Calculated properties

formula; symmetry; case; theory; result
(010)-oriented monoclinic Ga₂SSeTe surface; #9; 10.3 Å film; PBEsol; theoretical energy band gap 0.90 eV
La4PtSeS2; P2/m; P substituting for S (site 1 of 2), 1 in 8; r2SCAN; energy of substitution 1.21 eV
rhombohedral V₃N₂; #167; -; r2SCAN; DOS near EF (about ±0.4 eV) 0.656 states/eV per atom
CoPdNi2; I-4m2; -; PBEsol+SOC; magnetization M 0.84 Bohr magnetons per atom